Calculated properties

- F2O2Te in P4/mmm: r2SCAN+rVV10 (remark: elastically unstable) density 3.66 g/cm^3
- CsGaHO10P3 in C2: r2SCAN density 3.30 g/cm^3; vs experiment: CsGaHO10P3 (orthorhombic): density 3.302 g/cm³ (calculated from X-ray cell)
- Heusler AlMnNi2: r2SCAN density 6.91 g/cm^3
- Sr2MnHfO6 in Fm-3m: r2SCAN+U density 6.82 g/cm^3
- O9Sc4V2 in P-3c1: r2SCAN+U density 4.21 g/cm^3
- Br8LiMn3 in R-3m: r2SCAN+U+rVV10 (remark: elastically unstable) density 4.35 g/cm^3
- LaAs in Pm-3m: r2SCAN+rVV10 (remark: elastically unstable) density 6.87 g/cm^3
- Fe2Ge7U3 in Cmmm: r2SCAN density 9.96 g/cm^3